Computed values

Formula & Space group & Case & Functional & Remark & Aluminum-27 A-tensor principal value closest to zero [MHz] & Principal ²⁷Al hyperfine coupling of second-largest magnitude [MHz] & Largest-magnitude principal value of the ²⁷Al hyperfine tensor [MHz] \\
\hline
α-Al2O3 & R-3c & C on Al's site next to interstitial H, charge +1, spin 1/2, about C1 symmetry, nucleus: Al with 6 O at 1.82 to 2.22 Å, 3.23 Å from the atom with the most spin & HSE06 & this charge is never the stable one; the isotropic part lacks core polarization & 11.1 & 11.2 & 15.0 \\